Calculated properties

According to DFT (PBE), TbNiGe₃ [Cmmm] has a ΔEf of -0.58 eV atom⁻¹.
At the PET-OMat-S (machine-learned potential) level, NbW₂MoSi₈ [Cmmm] shows a ΔEf of -0.40 eV atom⁻¹.